Calculated properties

Formula	Symmetry	Case	Method	Remark	Result	observed
NiAs-type BaO(112̄4) slab	P6₃/mmc, No. 194	-	DFT-r2SCAN	-	surface energy 0.63 J/m2	-
MnGa₂O₄	Fd3̄m, No. 227	temperature: 300, grain: 50	Boltzmann equation in PET-OMat, on a structure that the potential relaxed and DFT didn't	-	share of the lattice thermal conductivity that is tunnelling between modes at 300 K by the Boltzmann equation in a learned potential 6.07 %; share of the heat-carrying phonons' scattering that is by four-phonon collisions at 300 K by the Boltzmann equation in a learned potential 4.4 %; free path beyond which half of the heat is carried at 300 K by the Boltzmann equation in a learned potential 66.3 nm; lattice thermal conductivity along a at 300 K by the Boltzmann equation in a learned potential 12.23 W/(m K); lattice thermal conductivity along b at 300 K by the Boltzmann equation in a learned potential 12.23 W/(m K); lattice thermal conductivity along c at 300 K by the Boltzmann equation in a learned potential 12.23 W/(m K)	-
Hg₂MoO₄	C2/c, No. 15	-	r2SCAN with independent particles and HSE06's gap, where absorption reaches 1 per μm	by direct transitions alone, 0.46 eV above the indirect gap	photon energy at which absorption reaches 1 per μm 3.62 eV	-
NbWO₅	C2/c, No. 15	-	r2SCAN+U	-	net moment 0.00 μB/atom	-
LiCaO	P4₂/mmc, No. 131	-	r2SCAN, from the optical spectrum	-	plasma energy of the free electrons 2.16 eV	-
CeZr7O16	I-4m2	-	DFT-r2SCAN	-	density 6.19 g/cm³; energy above competing phases 39 meV/atom; cohesive energy 7.42 eV/atom	-
HgCdSi₂As₄	I4̄, No. 82	-	HSEsol	-	electronic permittivity 12.06; lowest optical vibration at Γ 41 cm⁻¹; highest vibration at Γ, with the longitudinal shift 413 cm⁻¹	-
Rb4Li6Mg5H7F13	Pmmm	-	the Bethe-Salpeter equation (on r2SCAN's bands)	-	binding energy of the lowest singlet exciton by the Bethe-Salpeter equation 0.967 eV; height of the lowest singlet exciton above the lowest triplet 1101.6 meV; best-polarised oscillator strength of the first bright exciton 16.2 per nm³; total oscillator strength of the first bright exciton 5.41 per nm³; separation of the lowest singlet from the first that isn't dark 0.000 meV; height of the first bright exciton above the lowest singlet 0.000 meV	-
Li₂ZrS₃	C2/m, No. 12	-	DFT-HSE06	-	theoretical band gap 2.32 eV	-
SrCaSn₂O₆	Pmmn, No. 59	-	DFT-HSE06	-	theoretical least direct gap 4.28 eV; density 6.04 g/cm³; energy above competing phases 57 meV/atom	-
Ga₃GeCN₃	Pmn2₁, No. 31	-	DFT-r2SCAN	-	energy of formation -0.32 eV/atom	-
Ti₂GaGe₃	C2, No. 5	spin-orbit: if heavy	DFT-r2SCAN	-	resistivity at 300 K of a square wire 8 nm wide in r2SCAN, with any correction for spin-orbit coupling 26.7 μΩ cm	-
Ru₂AlP	P2₁, No. 4	temperature: 300	Boltzmann equation in the hybrid HSE06	-	mean lattice thermal conductivity in HSE06 at 300 K 15.1 W/(m K); lattice thermal conductivity in its worst direction at 300 K by the Boltzmann equation in HSE06 13.51 W/(m K); ratio of the best direction's lattice thermal conductivity to the worst's at 300 K by the Boltzmann equation in HSE06 1.19; mean width of the phonons, as a share of their frequency, at 300 K by the Boltzmann equation in HSE06 0.55 %; share of the lattice thermal conductivity that is tunnelling between modes at 300 K by the Boltzmann equation in HSE06 0.51 %	-
MgGe₄Se₅	R3̄m, No. 166	-	r2SCAN+rVV10	-	energy of formation -0.40 eV/atom	-
Ni₃SiO₅	C2/m, No. 12	-	DFT-HSE06	-	theoretical least direct gap 4.66 eV	-
CoMn3N4	Pm-3m	-	DFT-r2SCAN	-	shear modulus 139 GPa; Young's modulus 347 GPa	-
Cu₃MoO₆	P1, No. 1	-	r2SCAN+U	-	energy of formation -1.17 eV/atom	-
LiBaAlV₂Si₃O₁₂	P2₁, No. 4	temperature: 300	Boltzmann equation in r2SCAN+U	-	mean width of the phonons, as a share of their frequency, in r2SCAN+U at 300 K 2.9 %; share of the lattice thermal conductivity that is tunnelling between modes at 300 K by the Boltzmann equation in r2SCAN+U 32.82 %	-
Y₅Pt₂In₄	Pbam, No. 55	-	DFT-r2SCAN	-	mean ε2 of the transitions between bands from 800 to 2500 nm 33.2; mean absorption of a small sphere in water from 700 to 1350 nm 5.6 μm² per μm³; mean absorption of a small sphere in water from 400 to 700 nm 15.7 μm² per μm³	-
TiWGe2Si2	F222	-	DFT-PBEsol	-	net moment 0.00 μB/atom	-
CdSnP2	P-4m2	temperature: 300	Boltzmann equation in PET-MAD, on a structure that the potential relaxed and DFT didn't	-	mean lattice thermal conductivity at 300 K by the Boltzmann equation in a learned potential 20.91 W/(m K); lattice thermal conductivity in its best direction at 300 K by the Boltzmann equation in a learned potential 21.31 W/(m K); lattice thermal conductivity in its worst direction at 300 K by the Boltzmann equation in a learned potential 20.13 W/(m K); ratio of the best direction's lattice thermal conductivity to the worst's at 300 K by the Boltzmann equation in a learned potential 1.06; mean lattice thermal conductivity with one isotope of each element at 300 K by the Boltzmann equation in a learned potential 22.39 W/(m K); mean width of the phonons, as a share of their frequency, at 300 K by the Boltzmann equation in a learned potential 0.46 %	CdSnP2 (chalcopyrite, I-42d): thermal conductivity = 14 W/(m K) (300 K)
inverse trirutile Cr₂MoO₆	-	-	derived from Berry phases for the Born charges (r2SCAN+U)	-	largest principal Born charge of Mo 9.28 e	-
BeSc₂Se₄	Pnma, No. 62	-	DFT-r2SCAN	-	density 4.36 g/cm³; energy above competing phases 36 meV/atom; cohesive energy 4.78 eV/atom	-
Sc2SnTe4	Pnma	(101) surface	DFT-r2SCAN	may be polar	surface energy 0.39 J/m2	-
3R-CuAlO₂	-	temperature: 300	Boltzmann equation in r2SCAN	-	mean width of the phonons, as a share of their frequency, at 300 K by the Boltzmann equation in r2SCAN 1.95 %; share of the lattice thermal conductivity that is tunnelling between modes at 300 K by the Boltzmann equation in r2SCAN 0.25 %	-
Ba₂BiCdO₆	Fm3̄m, No. 225	-	DFT-r2SCAN	-	spin polarisation of the current, negative for the minority spin 0.00 %; lowest plasma frequency of any direction 2.71 eV; highest plasma frequency of any direction 2.71 eV; resistivity times mean free path 25.6 10⁻¹⁶ Ω m²; resistivity times mean free path, along the best axis 25.6 10⁻¹⁶ Ω m²; resistivity times mean free path, along the worst axis 25.6 10⁻¹⁶ Ω m²	-
Na₃Ni₂Al₃Si₁₄	R3̄m, No. 166	-	DFT-HSE06	-	volume 19.1 Å³/atom	-
LiC6	P-6m2	-	DFT-r2SCAN	-	volume 8.0 Å³/atom	-
TaBeB(112) slab	I4̄m2, No. 119	-	DFT-r2SCAN	-	work function 4.60 eV	-
LiCd₃(221) slab	Pm3̄m, No. 221	-	DFT (LDA)	-	work function 4.18 eV	-
AlBN₂	I4̄2d, No. 122	-	DFT-r2SCAN	-	static permittivity 9.1	-
AlGeO₃	C2/m, No. 12	-	DFT-HSE06	-	theoretical least direct gap 6.22 eV; theoretical band gap with spin-orbit coupling 5.92 eV; density 4.64 g/cm³; energy above competing phases 15 meV/atom	-